Calculated properties

When Mg3Zn3SnO8 in C2/m is calculated with rigid-ion Morse (force field), the Hill shear modulus is 78.49 GPa, the Hill-averaged Young's modulus is 197.8 GPa, the Voigt-Reuss-Hill Poisson ratio ν_VRH is 0.260, the longitudinal sound speed in the polycrystalline material is 6.642 km s⁻¹, the aggregate shear-wave velocity VS is 3.782 km s⁻¹ and the Debye temperature ΘD from the average sound velocity is 573.3 K.

We ran PET-OMat-S (machine-learned potential) on InGa5PSb5 in Pmm2 and found that its Hill shear modulus is 27.13 GPa, its Hill-averaged Young's modulus is 67.92 GPa, its Voigt-Reuss-Hill Poisson ratio ν_VRH is 0.252, its HV (empirical estimate) is 4.097 GPa, its longitudinal sound speed in the polycrystalline material is 3.966 km s⁻¹ and its aggregate shear-wave velocity VS is 2.285 km s⁻¹.

When Li2BaTiO4 in I-42m is calculated with rigid-ion Morse (force field), the Hill shear modulus is 29.51 GPa, the Hill-averaged Young's modulus is 77.99 GPa, the c11 is 125.9 GPa, the c12 is 71.52 GPa, the c13 is 40.65 GPa and the c33 is 106.9 GPa.

When VMo4 in R-3m is calculated with PET-OMAD-S (machine-learned potential), the Hill shear modulus is 86.33 GPa, the Hill-averaged Young's modulus is 231.7 GPa, the c11 is 353.5 GPa, the c12 is 180.9 GPa, the c13 is 199.8 GPa and the c33 is 332.1 GPa.

We ran PET-OMAD-S (machine-learned potential) on ZnAlPS in R3m and found that its Hill shear modulus is 39.58 GPa, its Hill-averaged Young's modulus is 101.6 GPa, its c11 is 137.4 GPa, its c12 is 51.10 GPa, its c13 is 43.51 GPa and its c33 is 151.6 GPa.

We ran PET-MAD-S 1.6 (machine-learned potential) on CaInAlCl6 in P312 and found that its Hill shear modulus is 6.09 GPa, its Hill-averaged Young's modulus is 16.61 GPa, its c11 is 39.49 GPa, its c12 is 24.63 GPa, its c13 is 13.69 GPa and its c33 is 19.14 GPa.

Measurements on AlN (P63mc) find a shear modulus of 127 GPa (ceramic), a Young's modulus of 300 GPa (technical ceramic, density 3.0 g/cm3) and a Poisson's ratio of 0.25 (ceramic, hot-pressed). When AlN in Fm-3m is calculated with DFT (PBEsol), the Hill shear modulus is 227.0 GPa, the Hill-averaged Young's modulus is 528.6 GPa, the c11 is 452.7 GPa, the c12 is 167.3 GPa, the c44 is 309.8 GPa and the Voigt-Reuss-Hill Poisson ratio ν_VRH is 0.164.

When Ga4Al3PAs6 in R3m is calculated with MACE-MPA-0 (machine-learned potential), the Hill shear modulus is 36.22 GPa, the Hill-averaged Young's modulus is 93.68 GPa, the c11 is 134.5 GPa, the c12 is 53.02 GPa, the c13 is 41.50 GPa and the c33 is 138.5 GPa.